Simulation summary

[DFT-r2SCAN] Y2Ni2Te [P-6m2], (11-20) face, 4.0 Å film: mean distance to the nearest neighbour = 2.593 Å, distance between the film's outermost nuclei = 2.533 Å, shortest distance between two atoms = 2.293 Å
[DFT-PBEsol] VRu, (110) film, about 8 Å thick, with Cu for the outermost Ru: mean distance to the nearest neighbour = 2.535 Å, height between the outermost atoms = 6.395 Å, distance from a replaced site to the nearest atom of the rest of the film = 2.522 Å
[DFT-HSE06] MgZn3S3Se [P3m1], (11-20) face, 3.9 Å film: mean distance to the nearest neighbour = 2.289 Å, distance between the film's outermost nuclei = 2.550 Å, shortest distance between two atoms = 2.260 Å
[HSE06+D3] ZrF4 [Ccce], sheet, 3 layers: mean distance to the nearest neighbour = 2.113 Å, height between the outermost atoms = 12.22 Å, mean spacing of the layers = 5.018 Å